formula & space group & case & method & calculated energy band gap [eV] \\
\hline
Sr2Au & Pnnm & (001) surface, 11.2 Å film & HSE06 & 0.00 \\